| Compound | Space group | Case | Method | Remark | Result |
|---|---|---|---|---|---|
| amorphous 4:1:1 indium-gallium-zinc oxide | - | Ga atom (bonded to 4 O; 3.86 Å from the defect) at an O vacancy (charge +2; the missing O was bonded to 2 In, 1 Ga and 1 Zn; nearest metals Zn at 2.2 Å, Ga at 2.3 Å, In at 2.5 Å, In at 2.5 Å and Ga at 3.2 Å) | HSE06 on r2SCAN geometries | such values missed their lab check; a learned potential made the glass; includes a lasting rearrangement of the glass | quadrupole coupling C_Q of ⁷¹Ga 10.7 MHz |
| wurtzite AlN | P63mc | Sc on Al's site next to a vacancy of N, charge +3, atom: Al with 4 N at 1.82 to 2.14 Å and 3 Al at 2.61 to 2.62 Å, 2.7 Å from the defect | PBEsol ΔSCF on r2SCAN geometries | such values missed their lab check, which had only other elements | core-level Al 2p binding-energy shift (relative to the perfect crystal) 1.68 eV |
| clean Rh(111) | - | C atom (in C2H6N; bonded to 3 H and N; one of 2 alike) of reacted Ta(NMe2)5 (split into C8H24N4Ta (on Rh) and C2H6N (on Rh)), at a coverage of 1.01/nm² | PBEsol ΔSCF on r2SCAN+rVV10 geometries | not checked against measurements; other products may be lower | core-level C 1s binding-energy shift (relative to C bonded to 3 H and N in gaseous Ta(NMe2)5, after adding the adsorbate-free surface's work function) -0.19 eV |
| amorphous Ga-Zn-O with Ga:Zn = 1:5 | - | Zn atom (bonded to 4 O; 3.81 Å from the defect) at an O vacancy holding two H (charge 0; as two H on metals; the missing O was bonded to 4 Zn; nearest metals Zn at 2.0 Å, Zn at 2.1 Å, Zn at 2.4 Å, Zn at 2.8 Å and Zn at 2.9 Å) | LAK on r2SCAN geometries | such values missed their lab check; a learned potential made the glass; includes a lasting rearrangement of the glass | quadrupole coupling C_Q of ⁶⁷Zn 20.3 MHz |
| amorphous 1:4:1 indium-gallium-zinc oxide | - | Ga atom (bonded to 5 O; 3.49 Å from the defect) at interstitial H (charge -1; as a hydroxyl; nearest metals Zn at 2.4 Å, Ga at 2.4 Å, Ga at 2.4 Å, Ga at 2.5 Å and Ga at 2.7 Å) | DFT (r2SCAN) | not checked against measurements; a learned potential made the glass; metals trap two of the electrons, and in HSE06 such forms are almost never as stable as charge +1; includes a lasting rearrangement of the glass; without the cell's charged background, about 0.2 eV higher per unit of positive charge; with the core hole its sign may differ | initial-state Ga 1s binding-energy shift (relative to its element's mean in the defect-free film) 0.06 eV; initial-state Ga 1s binding-energy shift (relative to the same atom without the defect) 0.00 eV |
| gaseous SbCl3(py) | - | name: trichloro(pyridine)antimony | ωB97X-D3(BJ) | - | shortest Sb-Cl distance (center to ligand) 2.334 Å; longest Sb-Cl distance (center to ligand) 2.371 Å; Sb-N distance 2.638 Å; smallest Cl-Sb-Cl angle 93 degrees; largest Cl-Sb-Cl angle 98 degrees; smallest Cl-Sb-N angle 80 degrees |
| 3C-SiC | F-43m | Al on Si's site next to B on Si's site, 3C polytype, charge -1, spin 1/2, about Cs symmetry, nucleus: C with 1 B at 1.86 Å and 3 Si at 1.88 to 1.89 Å, 2.74 Å from the atom with the most spin | hybrid DFT (HSE06) | - | isotropic ¹³C hyperfine coupling a 56.5 MHz; axial ¹³C hyperfine coupling b (A∥ = a + 2b) 15.1 MHz; net spin on the atom (in its Voronoi cell) 0.151 electrons; net s spin on the atom (in its PAW sphere) 0.011 electrons; net p spin on the atom (in its PAW sphere) 0.086 electrons |
| periodic (111) heterostructure of alternating B1-phase SrO and BaO layers | - | alternating 2 and 2 cation layers, zero stress, space group R3̄m, pseudocubic axes with a ≤ b ≤ c | DFT (LDA) | the same calculation in PBEsol on the r2SCAN+rVV10 structure missed its lab check | optical permittivity along a 4.13; optical permittivity along b 4.13; optical permittivity along c 4.13 |